First-principles data

Rh2CdGe in Fm-3m was studied in r²SCAN, where its formation enthalpy equals -0.27 eV/atom.
V3N2 in P6_3/mmc was studied in r²SCAN, where its formation enthalpy equals -1.05 eV/atom.